Computed values

1. Dy1 Fe2 Ge2 (I4/mmm, #139): r²SCAN total magnetic moment without the 4f contribution 5.28 μB per formula unit, magnetization excluding 4f moments 0.74 T, P(E_F) in % without 4f magnetic moments -4
2. NaBaAuSnS4 (I-4): r²SCAN+rVV10 number of electrons in occupied 5p states per Ba atom 6.0, occupied Ba 5p band center relative to the valence band maximum -13.38 eV, number of electrons in occupied 5d states per Au atom 9.7, occupied Au 5d band center relative to the valence band maximum -3.52 eV, number of electrons in occupied 5s states per Sn atom 1.2, occupied Sn 5s band center relative to the valence band maximum -9.41 eV